DFT results

With transition-state theory on r2SCAN+rVV10, we obtain for the reaction Si-O + HCl → Si-Cl + H-O of one molecule with one Si-O bond in densified amorphous SiO2 (at one 1.65 Å bond picked for a low transition state, with the attacked Si bonded to 4 O, and the leaving O to 2 Si at an angle of 116° to the bond) (remark: not checked against measurements; the glass is a bond-switching model; rough, as the saddle's unstable mode wasn't resolved; no tunnelling or back reaction) a decadic logarithm of the kinetic prefactor in s⁻¹ with the zero-point vibrational term at 900 °C of 11.6. With transition-state theory on r2SCAN+rVV10, we obtain for the reaction Si-O + HBr → Si-Br + H-O of one molecule with one Si-O bond in amorphous-phase Si4O5N2 (attack at the Si of one SiO3N1 unit, 1.64 Å bond taken as typical, leaving O shared by 2 Si with a bridging angle of 117°) (remark: not checked against measurements; a learned potential made the glass; rough, as the saddle's unstable mode wasn't resolved; no tunnelling or back reaction) a decadic logarithm of the kinetic prefactor in s⁻¹ with the zero-point vibrational term at 25 °C of 12.0, a log10(k/s⁻¹) at 400 °C, with the molecule already next to the bond of 4.2, a log10 per-bond rate (s⁻¹, equilibrated with 1 bar of gas, 400 °C) of -13.9, a decadic logarithm of the kinetic prefactor in s⁻¹ with the zero-point vibrational term at 400 °C of 11.9, a log10(k/s⁻¹) at 900 °C, with the molecule already next to the bond of 7.5 and a log10 per-bond rate (s⁻¹, equilibrated with 1 bar of gas, 900 °C) of -6.0.